compound, case, method, S = 1 state energy relative to S = 0 [kJ mol⁻¹]
gaseous Y(thd)3(bipy), "from the crystal with space group P-1, 2 formula units per primitive cell, hypothetical packing copied from the Dy analogue", r2SCAN on an unrelaxed geometry taken from a crystal, 276